First-principles data

1. Ni₃Si (trinickel silicide) (space group Pm3̄m), vacancy-assisted scandium migration, from Sc_Ni plus V_Ni, ground-state pair has Sc moved to the Si sublattice, rich-limit chemical potentials from the elements or vanishing vacancy formation energy, competing compounds neglected: r2SCAN meta-GGA (remark: this method missed its lab check; an upper bound; diffusion in real samples may be far faster) activation energy for diffusion including vacancy formation in the nickel-rich limit 2.40 eV, activation energy for diffusion including vacancy formation in the silicon-rich limit 1.82 eV
2. Nb₂N (niobium subnitride) (space group P3̄1m), vacancy-assisted lanthanum migration, Nb-site species + V_Nb pair, chemical-potential range cut off by elemental precipitation or spontaneous vacancies, stability against other compounds not imposed: optB86b-vdW on r²SCAN geometries (remark: the same calculation in r2SCAN missed its lab check; diffusion in real samples may be far faster) activation energy for diffusion including vacancy formation in the niobium-rich limit 5.82 eV, activation energy for diffusion including vacancy formation in the nitrogen-rich limit 4.25 eV
3. RhSi (space group Pnma), Zn migration by the vacancy mechanism, on Si's site, paired with a vacancy of Si, axes b < a < c, rich limits set by the pure elements or spontaneous vacancies, ignoring other compounds: PBEsol on r²SCAN geometries (remark: the same calculation in r2SCAN missed its lab check; diffusion in real samples may be far faster) activation energy for diffusion including vacancy formation in the rhodium-rich limit 2.18 eV, activation energy for diffusion including vacancy formation in the silicon-rich limit 3.95 eV
4. ZrC (zirconium monocarbide) (space group Fm3̄m), vacancy-assisted silver migration, Zr-site species + V_Zr pair, chemical-potential range cut off by elemental precipitation or spontaneous vacancies, stability against other compounds not imposed: optB86b-vdW on r²SCAN geometries (remark: the same calculation in r2SCAN missed its lab check; a lower resting form isn't counted; an upper bound; a lower path may be missing; diffusion in real samples may be far faster) activation energy for diffusion including vacancy formation in the zirconium-rich limit 8.78 eV, activation energy for diffusion including vacancy formation in the carbon-rich limit 7.59 eV
5. Ta₂AlC (space group P6₃/mmc), vacancy-assisted lithium migration, Al-site substitutional–vacancy pair, vacancy also on the Al site: PBEsol on r²SCAN geometries (remark: the same calculation in r2SCAN missed its lab check; diffusion in real samples may be far faster) activation energy of diffusion with equilibrium vacancies, referenced to bulk Al 3.96 eV
6. TaN (space group P-62m), Pt migration by the vacancy mechanism, on Ta's site, paired with a vacancy of Ta, rich limits set by the pure elements or spontaneous vacancies, ignoring other compounds: RPBE on r²SCAN geometries (remark: the same calculation in r2SCAN missed its lab check; may not be converged with the cell's size; diffusion in real samples may be far faster) activation energy for diffusion including vacancy formation in the tantalum-rich limit 5.53 eV, activation energy for diffusion including vacancy formation in the nitrogen-rich limit 3.56 eV
7. ScAl (space group Pm3̄m), vacancy-assisted chromium migration, Al-site species + V_Al pair, chemical-potential range cut off by elemental precipitation or spontaneous vacancies, stability against other compounds not imposed: RPBE on r²SCAN geometries (remark: the same calculation in r2SCAN missed its lab check; the whole cell distorts, so it may depend on the cell's size; an upper bound; diffusion in real samples may be far faster) activation energy for diffusion including vacancy formation in the scandium-rich limit 2.88 eV, activation energy for diffusion including vacancy formation in the aluminum-rich limit 3.75 eV
8. Nb4N3 (space group I4/mmm), Y migration by the vacancy mechanism, on Nb's site, paired with a vacancy of Nb, rich limits set by the pure elements or spontaneous vacancies, ignoring other compounds: PBEsol on r²SCAN geometries (remark: the same calculation in r2SCAN missed its lab check; diffusion in real samples may be far faster) activation energy for diffusion including vacancy formation in the niobium-rich limit 6.06 eV, activation energy for diffusion including vacancy formation in the nitrogen-rich limit 4.02 eV
9. Au (space group Fm-3m), Os migration by the vacancy mechanism, on Au's site, paired with a vacancy of Au: RPBE on r²SCAN geometries (remark: the same calculation in r2SCAN missed its lab check on differences between solutes; a moment differs between the k-meshes) E_a for diffusion, equilibrium c_v 1.69 eV, diffusion activation energy at constant vacancy concentration 1.40 eV
10. OsAl (space group Pm3̄m), vacancy-assisted ruthenium migration, Os-site species + V_Os pair, chemical-potential range cut off by elemental precipitation or spontaneous vacancies, stability against other compounds not imposed: r2SCAN meta-GGA (remark: this method missed its lab check; an upper bound; diffusion in real samples may be far faster) activation energy for diffusion including vacancy formation in the osmium-rich limit 4.25 eV, activation energy for diffusion including vacancy formation in the aluminum-rich limit 3.37 eV
11. Ti₂AlN (space group P6₃/mmc), vacancy-assisted gallium migration, Al-site substitutional–vacancy pair, vacancy also on the Al site: r2SCAN meta-GGA (remark: this method missed its lab check; diffusion in real samples may be far faster) activation energy of diffusion with equilibrium vacancies, referenced to bulk Al 3.97 eV
12. MoC (molybdenum monocarbide) (space group P6̄m2), vacancy-assisted germanium migration, Mo-site species + V_Mo pair, chemical-potential range cut off by elemental precipitation or spontaneous vacancies, stability against other compounds not imposed: RPBE on r²SCAN geometries (remark: the same calculation in r2SCAN missed its lab check; diffusion in real samples may be far faster) activation energy for diffusion including vacancy formation in the molybdenum-rich limit 7.66 eV, activation energy for diffusion including vacancy formation in the carbon-rich limit 7.29 eV
13. Al (aluminium) (space group Fm3̄m), vacancy-assisted beryllium migration, Al-site substitutional–vacancy pair, vacancy also on the Al site: RPBE on r²SCAN geometries (remark: the same calculation in r2SCAN missed its lab check on differences between solutes) E_a for diffusion, equilibrium c_v 1.04 eV, diffusion activation energy at constant vacancy concentration 0.50 eV
14. VN (vanadium mononitride) (space group P6̄m2), vacancy-assisted aluminum migration, Al on an N site next to an N vacancy, the lowest-energy complex having Al shifted to V's site, μ limits set by elemental references or spontaneous vacancies, other phases excluded: optB86b-vdW on r²SCAN geometries (remark: the same calculation in r2SCAN missed its lab check; a structure wasn't relaxed in its final electronic state; an upper bound; diffusion in real samples may be far faster) activation energy for diffusion including vacancy formation in the vanadium-rich limit 3.30 eV, activation energy for diffusion including vacancy formation in the nitrogen-rich limit 6.04 eV
15. Cu (copper) (space group Fm3̄m), vacancy-assisted beryllium migration, Cu-site substitutional–vacancy pair, vacancy also on the Cu site: PBEsol on r²SCAN geometries (remark: the same calculation in r2SCAN missed its lab check on differences between solutes) E_a for diffusion, equilibrium c_v 1.87 eV, diffusion activation energy at constant vacancy concentration 0.62 eV
16. Hf (hafnium metal) (space group P6₃/mmc), vacancy-assisted sodium migration, Hf-site substitutional–vacancy pair, vacancy also on the Hf site: RPBE on r²SCAN geometries (remark: the same calculation in r2SCAN missed its lab check on differences between solutes) E_a for diffusion, equilibrium c_v 3.08 eV, diffusion activation energy at constant vacancy concentration 0.84 eV